DFT results

Zn(001) surface (Fm$\bar{3}$m), thickness t = 7.7 Å; GGA-PBE (remark: doubtful: it includes the strain energy of another functional's geometry); surface formation energy 0.77 J m-2; vs measured: Zn (phase not stated): mean surface energy 0.83 J/m² (high temperature, printed temperature unit doubtful)